formula  symmetry  system  theory  remark  result
substitutional H on an O site in amorphous indium tungsten oxide (In/W = 14/1)  -  averaged across sites, E$_{F}$ at the CBM, relative to half the O$_{2}$ and half the H$_{2}$ energies  HISS  a learned potential made the glass; not checked against measurements; single trapped electrons weren't searched, and may be lower in hybrids; some of its traps are shallow in r2SCAN, and may ionise in a larger cell; at some sites another trap is over 1 eV lower  formation energy (charge -1) 4.94 eV
a shorted capacitor of wurtzite Al0.67Sc0.33N (0001) between Pt(111) electrodes  -  8 cation planes thick, ordered alloy with zigzag chains of the rarer cation, fcc Pt strained to fit the film, single domain, with 1/3 F added for each outermost cation at its top interface, polarized toward the top interface  PBEsol on r²SCAN+rVV10 geometries  not checked against measurements  shift of the top interface's electron barrier from the stoichiometric interface's -1.17 eV
β-Si$_{3}$N$_{4}$(0001) surface terminated with 6.0 NH$_{2}$ and 6.0 NH per nm²  -  band of the symmetric N-H stretch of weakly hydrogen-bonded NH2 bonded to Hf and Si (one mode per cell) at the reacting site after the step N-H* + Hf(NMe2)4 → N-Hf(NMe2)3* + HNMe2, supercell cross-section 1.5 nm²  r²SCAN+rVV10  not checked against measurements; the product may have lower forms  infrared intensity (per cell, field normal to the surface) 0.0 km/mol
reaction HCOOH* → HCO* + OH* on Ru(10-15) precovered with 2.4 Me-amd per nm²  -  1.69 nm² cell, Me-amd: N,N'-dimethylacetamidinate  harmonic transition-state theory on optB88-vdW//rev-vdW-DF2  the same calculation in rev-vdW-DF2 missed its lab check on clean surfaces' barriers  log10 of the forward rate constant in s⁻¹ (200 °C) 10.4; log10 of the forward rate constant in s⁻¹ (300 °C) 10.6; log10 of the forward rate constant in s⁻¹ (400 °C) 10.8
N atom adsorbed on the clean Au(111) surface  -  areal density of adsorbates: 0.86 nm⁻²  r²SCAN+rVV10  the real surface's reconstruction is left out  net Bader charge on the adsorbate -0.68 e; work function change on adsorption 0.15 eV; magnitude of the adsorbate's Hirshfeld spin moment 0.00 μB
hexagonal Co (cobalt)  P6$_{3}$/mmc  free-standing (0001) slab, 1.19 nm thick,, 6 layers of atoms, upper face decorated with ordered hydrogen adatoms (9.6 nm⁻²), J ∥ [1$\bar{1}$00], T = 300 K  r²SCAN on rescaled PBEsol geometries  not checked against measurements; for the clean film: a lower magnetic state may have been missed  ratio to the clean film's ballistic conductance (along the same crystal direction) 0.981
reaction HI* → H* + I* on Rh(111) precovered with 1.9 (Cp) per nm²  -  cell cross-section 1.57 nm^2  harmonic transition-state theory on r²SCAN+rVV10//rev-vdW-DF2  the same calculation in rev-vdW-DF2 missed its lab check on clean surfaces' barriers; the saddle is mainly another motion than the bond's breaking; the slab's lower magnetic state isn't used  log10 of the forward rate constant in s⁻¹ (200 °C) 12.3; log10 of the forward rate constant in s⁻¹ (300 °C) 12.4; log10 of the forward rate constant in s⁻¹ (400 °C) 12.4; log10 of the backward rate constant in s⁻¹ (300 °C, per site at unit coverages) -7.0
gas-phase reaction HfCpCl3 + Si(OH)(OSiH3)3 → Hf(OH)Cl3 + Si(OSiH3)3(cyclo[CHCHCHCHCH])  -  second reactant: a molecular model of a lone silanol; surface modeled: silica  PBE0-D3(BJ)//ωB97X-D3(BJ)  not checked against measurements; the saddle lies below the separated products; another of the model's groups binds in the highest saddle, which may lie too low  activation enthalpy at 298 K (from separated reactants, singlet path) 103.0 kJ/mol